According to r²SCAN, Pm2UO6 (space group Immm) has an electron density of states mass of 11 m_e, an effective density of conduction states at 300 K of 8.9e+20 per cm³, a distance to the next conduction band of 0.40 eV, a hole mass of 1.7 m_e, a hole density of states mass of 2.8 m_e and an effective density of valence states at 300 K of 1.2e+20 per cm³.
At the r²SCAN level, ZrAg3F7 (space group Cm) shows an electron density of states mass of 0.71 m_e, an effective density of conduction states at 300 K of 1.5e+19 per cm³, a distance to the next conduction band of 2.68 eV, a hole mass of 12 m_e, a hole density of states mass of 22 m_e and an effective density of valence states at 300 K of 2.6e+21 per cm³.
According to r²SCAN, GdLiOS (space group P4/nmm) has an electron density of states mass of 0.61 m_e, an effective density of conduction states at 300 K of 1.2e+19 per cm³, a distance to the next conduction band of its spin of 0.24 eV, a hole mass of 1.2 m_e, a hole density of states mass of 3.1 m_e and an effective density of valence states at 300 K of 1.4e+20 per cm³.
According to r²SCAN+U, braunite Mn7SiO12 has an electron density of states mass of 2.8 m_e, an effective density of conduction states at 300 K of 1.2e+20 per cm³, a distance to the next conduction band of its spin of 0.00 eV, a distance to the conduction bottom of the other spin of 1.83 eV, a hole mass of 36 m_e and a hole density of states mass of 15 m_e.
According to r²SCAN, Cu2CaO3 (space group Pmmn) has an electron density of states mass of 15 m_e, an effective density of conduction states at 300 K of 1.4e+21 per cm³, a distance to the next conduction band of its spin of 0.00 eV, a hole mass of 1.2 m_e, a hole density of states mass of 8.0 m_e and an effective density of valence states at 300 K of 5.7e+20 per cm³.
At the r²SCAN+rVV10 level, Rb2AsH (space group Cmcm) shows an electron density of states mass of 0.30 m_e, an effective density of conduction states at 300 K of 4.2e+18 per cm³, a distance to the next conduction band of 0.70 eV, a hole mass of 2.9 m_e, a hole density of states mass of 5.8 m_e and an effective density of valence states at 300 K of 3.5e+20 per cm³.
At the r²SCAN+rVV10 level, AuYTe2 (space group R3m) shows an electron density of states mass of 1.1 m_e, an effective density of conduction states at 300 K of 3e+19 per cm³, a distance to the next conduction band of 1.21 eV, a hole mass of 0.44 m_e, a hole density of states mass of 0.97 m_e and an effective density of valence states at 300 K of 2.4e+19 per cm³.
At the r²SCAN level, K2Cu2S3O12 (space group P212121) shows an electron density of states mass of 15 m_e, an effective density of conduction states at 300 K of 1.5e+21 per cm³, a distance to the next conduction band of its spin of 0.00 eV, a distance to the conduction bottom of the other spin of 0.10 eV, a hole mass of 4.0 m_e and a hole density of states mass of 6.6 m_e.